{"compound": "Si(100)-(2×1):H with H–Si–Si–H dimers", "system": "V atom (in Cl2OV; bonded to O and 2 Cl, and to Si of the surface) of the adsorbed product of the step Si-H* + VOCl3 → Si-VOCl2* + HCl, surface coverage 0.85 nm⁻²", "method": "PBEsol ΔSCF on r2SCAN+rVV10 geometries", "remark": "its lab check passed, but had no case like this; its calibration, in a metal, may not carry over; the product may have lower forms; less sure, as electrons probably drifted into a level that the hole pulls down; less sure for a transition metal in a compound", "core-level V 2p3/2 binding energy (from the vacuum level of the adsorbate-free surface, calibrated to one measured line) [eV]": 519.48}